Experimentally, FeF3 (R-3c) has a formation enthalpy of -1042 kJ/mol (298 K). iron(III) fluoride [#63] was studied in r2SCAN+U, where its heat of formation equals -2.51 eV per atom. Within r2SCAN+U, V2AgO5 [#33] is found to have a heat of formation of -1.97 eV per atom. VNb4Te4 [#8] (double counting: fixed, bands: r2scan, kelvin: 600) was studied in r2SCAN+DMFT at 600 K with a fixed double counting, where its minimum of the magnetic-ion character at the VBM and at the CBM (DMFT, 0 if gapless or if the gap is set by a wide band) equals 0.00 %. Pd2Ni [#164] was studied in r2SCAN+rVV10, where its volumetric mass density equals 11.02 g/cc, its cohesive energy per atom equals 4.61 eV per atom and its N(E_F) equals 0.538 per eV per atom. Within DFT (r2SCAN), NbSrRbO4 [#19] is found to have a heat of formation of -2.88 eV per atom. RuY3Sb4 [#166] was studied in r2SCAN+rVV10, where its heat of formation equals -0.96 eV per atom. Within DFT (r2SCAN), the (11-26) facet of HgRb2P [#166] (remark: perhaps lowered by a distortion) is found to have a γ_surf of 0.26 J/m². Mn2VO6 [P42/mnm] was studied in r2SCAN+U, where its G equals 127 GPa and its Young's modulus of elasticity equals 324 GPa. TiNbVAl [F-43m] was studied in DFT (r2SCAN), where its heat of formation equals -0.28 eV per atom. VInTe3 [#11] was studied in HSE06+D3 (remark: the magnetic order is undecided), where its largest atomic magnetic moment equals 2.11 μ_B, its magnetization equals 0.17 T and its lowest energy among non-FM spin configurations, referenced to FM equals 0.0 meV per magnetic atom. Sn2Ca [#186] was studied in r2SCAN+rVV10, where its magnetic moment per atom equals 0.00 Bohr magnetons per atom. When CaF2 (CaF2 type, Fm-3m) is measured, the density is 3.18 g/cm³. When CaF2 (Fm-3m) is measured, the cohesive energy is 370.6 kcal/mol (experimental atomization energy per formula unit). Within DFT (r2SCAN), CaF2 [P4/mmm] is found to have a volumetric mass density of 3.18 g/cc, a decomposition energy (negative if stable) of 250 meV per atom and a cohesive energy per atom of 5.28 eV per atom. Within DFT (r2SCAN), the (210) facet of Ir2Mg2SrBa3O12 [#224] (remark: may be polar) is found to have a γ_surf of 1.31 J/m². Sn2MgY3 [#164] was studied in DFT (r2SCAN), where its magnetic moment per atom equals 0.00 Bohr magnetons per atom. The (103) surface of V9Mn12InGa2 [I4/mmm] was studied in DFT (r2SCAN), where its γ_surf equals 1.92 J/m². Within r2SCAN+rVV10, the (110) facet of Cd4Na3SbS8 [#215] is found to have a γ_surf of 0.19 J/m². Within DFT (r2SCAN), Ru2SrSi [#63] is found to have a magnetic moment per atom of 0.00 Bohr magnetons per atom. Within DFT (r2SCAN), NbTa2C3 [#71] is found to have a bulk modulus B_0 of 331 GPa. Within DFT (r2SCAN), Mn2Sc2O7 [Fd-3m] is found to have a volumetric mass density of 4.72 g/cc, a decomposition energy (negative if stable) of -25 meV per atom and a cohesive energy per atom of 6.00 eV per atom. SrHfPtAu2 [P21/m] was studied in DFT (r2SCAN), where its atomic volume equals 22.3 Å³/atom. NiK2P [#187] was studied in DFT (r2SCAN), where its atomic volume equals 28.3 Å³/atom. Within r2SCAN+U, Mn2BeF6 [#68] is found to have a volumetric mass density of 4.10 g/cc and a decomposition energy (negative if stable) of 45 meV per atom. Co2Mn3Ge3 [#193] was studied in DFT (r2SCAN), where its G equals 56 GPa and its Young's modulus of elasticity equals 148 GPa. WB2O5 [#14] was studied in r2SCAN+U, where its bulk modulus B_0 equals 244 GPa.